Computed values

ferroelectric Pca2_1 Hf₀.₅Zr₀.₅O₂(001) film sandwiched between N-terminated MoN(0001) electrodes under short-circuit conditions, 8 cation planes thick, ordered alloy, NiAs-type MoN strained to fit the film, abrupt single-domain model, polarization counted from cubic fluorite, at the interface that the polarization points away from by r²SCAN+rVV10 (remark: not checked against measurements; the electrode is strained by up to 8.1%; an electrode reconstructed; the film reconstructed here) => areal density of contacts from the film's O to the electrode's N 7.6 per nm², shortest length of contacts from the film's O to the electrode's N 1.33 Å, mean length of contacts from the film's O to the electrode's N 1.34 Å, areal density of contacts from the film's Zr to the electrode's N 3.8 per nm², shortest length of contacts from the film's Zr to the electrode's N 2.32 Å, mean length of contacts from the film's Zr to the electrode's N 2.32 Å